{"formula": "monoclinic EuHfF7", "sg": "P2_1", "xc": "HSE", "calculated E_g (direct) [eV]": 5.12}
{"formula": "Sn2Sb2O6(C2O4)", "sg": "C2/m", "xc": "r2SCAN+U+rVV10", "calculated E_g (direct) [eV]": 2.58}